Simulation summary

Q: What does DFT-HSE06 give for In_Hf near the a-HfO2/a-In2O3 interface (1.3 Å deep in the a-HfO2 layer measured from interface 1, bonded to 6 O) (remark: one site in one model; involves a charge at which the stack's own anions bond to each other; not converged with the cell's size; this method missed its lab check)?
A: The thermodynamic transition level ε(+1/-1) relative to the valence band maximum of amorphous In2O3 is 1.60 eV, the thermodynamic transition level (+1/-1), energy below the conduction band minimum of amorphous In2O3 is 0.44 eV, the thermodynamic transition level ε(+1/-1) relative to the valence band maximum of amorphous HfO2 is 1.89 eV and the thermodynamic transition level (+1/-1), energy below the conduction band minimum of amorphous HfO2 is 3.67 eV.